First-principles data

When vacancy-assisted Zr migration in Ta2AlC in P6_3/mmc (Zr substituting for Al together with an Al vacancy as the initial state, whose lowest-energy solute-vacancy complex places Zr on an Ta site) is calculated with r²SCAN, the magnetic moment of Zr in the lowest-energy state is 0 μ_B, the relaxation volume Ω_rel of the lowest-energy state is 7.3 Å³, the d_min(Zr-C) in the lowest-energy configuration is 2.26 Å and the d_min(Zr-Al) in the lowest-energy configuration is 2.82 Å.